Computed values

Compound  Method  Remark  Thermochemical threshold Eth(0 K) [eV]
gas-phase dissociative attachment (e + TiCl₂(OH) → OH⁻ + TiCl₂)  r2SCAN-D4//ωB97X-D3(BJ)  not checked against measurements  3.42